First-principles data

Formula  Symmetry  Case  Theory  Remark  Dissociative adsorption energy of H₂ with fragments on neighboring sites, relaxed and evaluated with a machine-learned potential [eV]
ScNi₄Zn  F4̄3m, No. 216  (111)-oriented surface  PET-MAD, on structures that it relaxed and DFT didn't  on the Zn side of (111), next to Ni and Sc  -1.15
La₆CoPd₂  P2₁/c, No. 14  (011)-oriented surface  PET-MAD, on structures that it relaxed and DFT didn't  on (011), next to La and Pd  -1.33